When substitutional carbon on the silicon site in the vicinity of the polar-face 4H-SiC/SiO₂ interface (SiC side of interface 2 between C-face 4H-SiC(0001̄) and SiO₂, depth 1.4 Å, site with bonds to 4 C) is calculated with HSE06 (remark: one site in one model; shallow levels aren't counted; includes a wider rearrangement of the stack), the equilibrium defect charge at EF − EV = 0, referenced to the 4H-SiC valence band is 2 e and the defect charge state with the Fermi level at the conduction band edge of 4H-SiC is 0.00 e.